Calculated properties

compound  symmetry  theory  remark  formation energy [eV per atom]
Sc3In3AlGaN8  P2/m  DFT (PBEsol)  -  -0.81
Ba<sub>2</sub>HfPtO<sub>6</sub>  Fm-3m, #225  WC  doubtful: it includes the strain energy of another functional's geometry  -2.54